First-principles data

Within SevenNet-0 (machine-learned potential), Mn<sub>2</sub>Ge<sub>4</sub>SeTe<sub>5</sub> (C2/m) (remark: not the ground state) is found to have a B<sub>0</sub> of 42 GPa.
rhombohedral MoLu<sub>6</sub>O<sub>12</sub> was studied in PBEsol0, where its B<sub>0</sub> equals 171 GPa.
Mo<sub>7</sub>W<sub>5</sub> (P2/m) was studied in EAM (force field), where its B<sub>0</sub> equals 293 GPa.
Within r2SCAN, Sc<sub>6</sub>C (P-31m) is found to have a B<sub>0</sub> of 59 GPa.
Within PET-MAD-S 1.6 (machine-learned potential), MgSiCl<sub>6</sub> (R-3) is found to have a B<sub>0</sub> of 36 GPa.
Al<sub>3</sub>ReZr<sub>3</sub>Si<sub>2</sub> (P-62m) was studied in PBEsol, where its B<sub>0</sub> equals 142 GPa.
SnInCu<sub>2</sub> (Amm2) was studied in PET-OMat-S (machine-learned potential), where its B<sub>0</sub> equals 70 GPa.
Within SevenNet-0 (machine-learned potential), Mn2IrN (P-6m2) is found to have a B<sub>0</sub> of 303 GPa.
C6H18B3Cl6N3Ge3 (R3c) (on the lattice of C6H18B3Cl6N3Si3) was studied in SevenNet-0+D3(BJ) (machine-learned potential), where its B<sub>0</sub> equals 15 GPa.
GdCoGe3 (I4mm) was studied in PET-OMat-S (machine-learned potential), where its B<sub>0</sub> equals 96 GPa.
Cu<sub>4</sub>Pt<sub>3</sub>Co (C2/m) was studied in SevenNet-l3i5 (machine-learned potential), where its B<sub>0</sub> equals 202 GPa.
Within PBEsol, NbTlLi<sub>2</sub>O<sub>4</sub> (I-42m) is found to have a B<sub>0</sub> of 56 GPa.